Computed values

tetragonal Nb-Mo compound NbMo8 (space group I4/mmm) by GGA-PBEsol => second-order elastic constant C33 481.4 GPa, second-order elastic constant C44 101.0 GPa, ν_H 0.304, longitudinal sound velocity v_l (polycrystalline) 6.499 km/s, transverse acoustic velocity v_T in polycrystalline form 3.449 km/s, θ_D from the mean sound velocity 459.9 K
Cu2CdIn2Se5 (space group Cm) by PBEsol+D3(BJ) (remark: doubtful: it includes the strain energy of another functional's geometry) => ΔH_f -0.34 eV per atom